DFT results

Calculations on YMoGe in P4/nmm with SevenNet-l3i5 (machine-learned potential) yield a lowest Γ-point phonon frequency excluding acoustic modes (imaginary reported as negative) of 89.31 1/cm.